First-principles data

1. Hf₂ZrSr₃O₉ (No. 123), -2.25% biaxial strain in the (110) plane: DFT-r2SCAN lattice constant a 4.108 Å, lattice constant c 12.09 Å, density 6.968 g/cm³, mean distance to the nearest neighbour 2.195 Å, shortest distance from Sr to its first shell of neighbours 2.848 Å, longest distance from Sr to its first shell of neighbours 2.960 Å
2. Nb₂TaC₃ (No. 187): PET-OMAD-S (machine-learned potential) elastic constant C44 75.87 GPa